Computed values

formula; symmetry; lab value; theory; result
potassium neptunium oxide K6NpO6; No. 148; -; r²SCAN; saturation magnetization 0.048 T
intermetallic Ni2FeGa; No. 225; Ni2FeGa (orthorhombic martensite): saturation moment per atom 0.792 μB (5 K); r²SCAN; "saturation magnetization 0.94 T; P(E_F) -61 %"
CuMoO6Te; No. 18; -; r2SCAN+U+rVV10; saturation magnetization 0.10 T
sodium magnesium palladium chloride NaMgPdCl6; No. 15; -; r²SCAN; saturation magnetization 0.055 T
yttrium cobalt arsenide Y6CoAs2; No. 44; -; r²SCAN; "saturation magnetization 0.20 T; P(E_F) 40 %"
francium beryllium fluoride Fr3Be2F8; No. 166; -; r²SCAN; "saturation magnetization 0.046 T; P(E_F) -100 %"
Cr3MnGa2; P4mm; -; r²SCAN; "saturation magnetization 0.073 T; P(E_F) -12 %"
rubidium cerium scandium sulfide Rb2CeScS4; No. 10; -; r2SCAN+rVV10; saturation magnetization 0.054 T